{"formula": "EuNiIn5", "sg": "P4/mmm, tetragonal", "case": "interstitial carbon atom", "xc": "r2SCAN meta-GGA", "binding energy of a single interstitial C atom [eV]": -2.72, "relaxation volume Ω_rel of an interstitial carbon atom [Å³]": 10.0, "ΔM_tot of the cell on adding one C atom [μB]": 0.00}
{"formula": "MgPt2", "sg": "I41/amd, tetragonal", "case": "interstitial carbon atom", "xc": "r2SCAN meta-GGA", "binding energy of a single interstitial C atom [eV]": -1.25, "relaxation volume Ω_rel of an interstitial carbon atom [Å³]": 10.2, "ΔM_tot of the cell on adding one C atom [μB]": 0.00}